## caesium dichloroiodide (space group R-3m, No. 166), element: I
r²SCAN+rVV10 with spin-orbit coupling results
I EFG V$_{zz}$: 172.37 10²¹ V/m²
EFG asymmetry parameter η at I: 0.00
quadrupole coupling constant (QCC) of iodine-127: 2867.5 MHz
highest pure quadrupole resonance frequency of iodine-127: 860.3 MHz